Calculated properties

Task: estimate the DD-PBE0 on HSE06 geometries result for a Cd dopant on a Ga site adjacent to an In dopant on a Ga site in GaN (charge 0, spin 1/2, about Cs symmetry, nucleus: Ga with 4 N at 1.89 to 1.95 Å, 3.91 Å from the atom with the most spin, mean of 2 alike) (remark: the isotropic part lacks core polarization).
Answer: isotropic hf interaction constant a of ⁶⁹Ga -27.2 MHz and anisotropic part (A∥ − a_iso)/2 of the ⁶⁹Ga hyperfine interaction -0.58 MHz

Q: What does PBEsol on HSE06 geometries give for a Si dopant on an As site adjacent to an As vacancy in GaAs (charge -1, spin 1/2, about C1 symmetry, nucleus: Ga with 3 As at 2.48 to 2.49 Å, with the most spin) (remark: this charge is never the stable one; the isotropic part lacks core polarization)?
A: The isotropic hf interaction constant a of ⁶⁹Ga is 1770 MHz and the anisotropic part (A∥ − a_iso)/2 of the ⁶⁹Ga hyperfine interaction is 55.3 MHz.

Q: What does r²SCAN on HSE06 geometries give for a Be dopant on a Ga site adjacent to a F dopant on an O site in β-Ga2O3 (charge +1, spin 1/2, on the Ga site with 4 O at a mean 1.84 Å and the O site with 3 Ga at a mean 1.91 Å, about C1 symmetry, nucleus: Ga with 4 O at 1.81 to 1.93 Å, 1.93 Å from the atom with the most spin) (remark: the isotropic part lacks core polarization; in a test radical the isotropic part was over 25% off the all-electron value)?
A: The isotropic hf interaction constant a of ⁶⁹Ga is -69.1 MHz and the anisotropic part (A∥ − a_iso)/2 of the ⁶⁹Ga hyperfine interaction is -1.43 MHz.